| Compound | Case | Functional | Remark | Result |
|---|---|---|---|---|
| clean bixbyite-type In2O3(111) | etch step CHF3(g) → CHF2 (on 1 O) + F (on 2 In) (CHF3 breaking its C-F bond), 1.78 nm² slab model | r2SCAN+rVV10 | charges from the smooth valence density | total QTAIM charge of the gas-derived atoms at the transition state -0.11 e; q_Bader summed over the atoms from the gas (adsorbed product state) -0.24 e |
| adsorbate-free GaN(10-10) | etch step HBr(g) → Br (on 1 Ga) + H (on 1 N) (HBr splitting its H-Br bond, starting over Ga and N), 0.99 nm² slab model | r2SCAN+rVV10 | charges from the smooth valence density | q_Bader summed over the atoms from the gas (adsorbed product state) -0.12 e |
| unterminated a-InGaZnO4 slab | etch step *ZnCl + HCl(g) → *ZnCl-Cl + H (on 1 O) (HCl splitting its H-Cl bond; once the site has reacted with 1 HCl), at a site with one Zn that starts bonded to O at 1.96, O at 1.97, O at 2.05 and Cl at 2.30 Å, 1.16 nm² cell | r2SCAN+rVV10 | one patch of a glass that a learned potential made; the reference surface relaxed to a lower form; charges from the smooth valence density | total QTAIM charge of the gas-derived atoms at the transition state -0.08 e; q_Bader summed over the atoms from the gas (adsorbed product state) 0.02 e |
| α-cristobalite SiO2(101) with 4.9 single silanols per nm² | etch step (*O)3SiBr + H2O(g) → (*O)2SiBr(OH) + *OH (H2O breaking the Si-O back bond), 1.63 nm² cell | r2SCAN+rVV10 | charges from the smooth valence density | q_Bader summed over the atoms from the gas (adsorbed product state) -0.07 e |
| β-Si3N4(0001) surface with 6.0 NH2 groups and 6.0 NH groups per nm² | etch step (*N)2(*NH)HfF + H2O(g) → (*N)2HfF(OH)···*NH2 (H2O adding across the Hf-N back bond (to *NH); Hf in place of the reacting Si atom; the site also has a dative bond to *NH), 1.50 nm² slab model | r2SCAN+rVV10 | charges from the smooth valence density | total QTAIM charge of the gas-derived atoms at the transition state -0.08 e; q_Bader summed over the atoms from the gas (adsorbed product state) -0.20 e |
| fluorinated monoclinic ZrO2(-111), with 18.0 F per nm² | etch step *ZrF4 + HF(g) → *ZrF4-F + H (on 1 O) (HF splitting its H-F bond), at a site with one Zr that starts bonded to O at 1.97, O at 1.99, O at 2.24, F at 2.02, F at 2.07, F at 2.16 and F at 2.36 Å, 1.33 nm² cell | r2SCAN+rVV10 | the product is barely a minimum; the surface is metastable, as it has a lower form; charges from the smooth valence density | q_Bader summed over the atoms from the gas (adsorbed product state) 0.05 e |
| AlN(10-10) with all outermost Al and N atoms singly capped by F and H respectively | etch step *AlF + HCl(g) → *AlF-Cl + H (on 1 N) (HCl splitting its H-Cl bond), 0.93 nm² slab model | r2SCAN+rVV10 | charges from the smooth valence density | total QTAIM charge of the gas-derived atoms at the transition state -0.15 e; q_Bader summed over the atoms from the gas (adsorbed product state) -0.44 e |
| H-covered 4H-SiC(0001) with one adatom bound to each topmost Si | etch step (*C)3SiF + HF(g) → (*C)2SiF2 + *CH (HF breaking the Si-C back bond), 0.98 nm² slab model | r2SCAN+rVV10 | on the hexagonally stacked one of this polytype's two terraces; charges from the smooth valence density | total QTAIM charge of the gas-derived atoms at the transition state -0.24 e; q_Bader summed over the atoms from the gas (adsorbed product state) -0.99 e |
| pristine (110) facet of GaP | reaction PH3(g) → PH2* + H* (dissociative adsorption; PH2 goes to the Ga atom and H to the P atom) at two bonded surface atoms (bare Ga and bare P), lateral cell size 1.25 nm² | r2SCAN+rVV10 | charges from the smooth valence density | total Bader charge of the atoms that came from the gas (at the transition state) -0.08 e; total Bader charge of the atoms that came from the gas (with the products adsorbed) -0.68 e |
| amorphous Al2O3 with a surface F coverage of 7.2 nm⁻² | etch step *AlF2 + HF(g) → *AlF2-F + H (on 1 O) (HF splitting its H-F bond), Al site with initial bonds d(Al–F) = 1.65 and 1.72 Å, d(Al–O) = 1.79 and 1.82 Å, A_cell = 1.11 nm² | r2SCAN+rVV10 | one patch of a glass that a learned potential made; one site of one small amorphous model; the surface is metastable, as it has a lower form; charges from the smooth valence density | total QTAIM charge of the gas-derived atoms at the transition state -0.09 e |